{"formula": "Fe5Sn(110)", "sg": "C2/m", "case": "t_film = 14.2 Å", "xc": "r2SCAN", "WF [eV]": 3.8}
{"formula": "MgAu2AgAl2", "sg": "P-3m1", "case": "(10-10) surface, 3.9 Å film", "xc": "BLYP", "WF [eV]": 3.6}
{"formula": "AuAsTe", "sg": "C2/m", "case": "(100) surface, 11.9 Å film", "xc": "v2-sregTM", "WF [eV]": 4.7}
{"formula": "TiSnTaS6", "sg": "Cm", "case": "freestanding sheet, 1L", "xc": "r²SCAN+rVV10+SOC", "WF [eV]": 5.7}
{"formula": "NbSn2S6", "case": "freestanding sheet", "xc": "r2SCAN", "WF [eV]": 6.1}
{"formula": "U2Ni2Sn(100)", "sg": "P4/mbm", "case": "t_film = 13.3 Å", "xc": "PBEsol", "WF [eV]": 3.5}
{"formula": "Ru6Pt(100)", "sg": "C2/m", "case": "t_film = 4.4 Å", "xc": "PBEsol", "WF [eV]": 4.7}
{"formula": "Ni2CuIn2", "case": "thin (11-20)-oriented layer, slab thickness of about 8 Å, indexed in the ordered cell, In atoms nearest the surface replaced with Ag", "xc": "PBEsol", "WF [eV]": 4.5}
{"formula": "Cs2TcBr4I2(100)", "sg": "I4/mmm", "case": "t_film = 7.8 Å", "xc": "r²SCAN+SOC", "WF [eV]": 5.5}
{"formula": "Sc2Ir6B(111)", "sg": "Fm-3m", "case": "t_film = 4.6 Å", "xc": "LDA", "WF [eV]": 4.8}
{"formula": "LaNbPO(100)", "sg": "P4/nmm", "case": "t_film = 6.0 Å", "xc": "MS0", "WF [eV]": 3.2}
{"formula": "YNiSiN", "sg": "P4/nmm", "case": "(100) surface, 3.6 Å film", "xc": "r2SCAN", "WF [eV]": 3.5}
{"formula": "HfZrRuRh(110)", "sg": "F-43m", "case": "t_film = 4.6 Å", "xc": "optB88-vdW", "WF [eV]": 4.3}
{"formula": "WSnS4", "sg": "Pmmn", "case": "freestanding sheet, 4L", "xc": "optB86b-vdW", "WF [eV]": 6.1}
{"formula": "CoAuCu4Sn6(10-10)", "sg": "P-3m1", "case": "t_film = 3.5 Å", "xc": "r2SCAN", "remark": "doubtful", "WF [eV]": 4.5}
{"formula": "PtAu(100)", "sg": "P4/nmm", "case": "t_film = 11.2 Å", "xc": "WC", "WF [eV]": 5.0}
{"formula": "ScHfCu(110)", "sg": "I4mm", "case": "t_film = 11.1 Å", "xc": "r2SCAN", "WF [eV]": 3.4}
{"formula": "Dy2CuGa(110)", "sg": "P4/mmm", "case": "t_film = 4.9 Å", "xc": "PBEsol", "remark": "not the ground state", "WF [eV]": 3.0}
{"formula": "Sr4ZnIn", "sg": "P4/mmm", "case": "(110) surface, 11.2 Å film", "xc": "r²SCAN+SOC", "WF [eV]": 2.7}
{"formula": "YbCu2Si2", "case": "(100) film, about 8 Å thick, with Au for the outermost Cu", "xc": "SOGGA", "WF [eV]": 4.4}
{"formula": "BaZnAl2", "sg": "R-3m", "case": "(11-20) surface, 8.6 Å film", "xc": "PBEsol", "WF [eV]": 3.5}
{"formula": "VMnAl2(110)", "sg": "F-43m", "case": "t_film = 8.3 Å", "xc": "r²SCAN+rVV10", "remark": "doubtful", "WF [eV]": 4.5}
{"formula": "GeSiCSn(010)", "sg": "Pmm2", "case": "t_film = 16.9 Å", "xc": "r2SCAN", "WF [eV]": 4.6}
{"formula": "Au5Ag6Ga", "case": "thin (001)-oriented layer, approximately 12 Å in thickness, {110}-oriented in the parent tetragonal frame, lithium in place of the outermost silver", "xc": "WC", "WF [eV]": 3.6}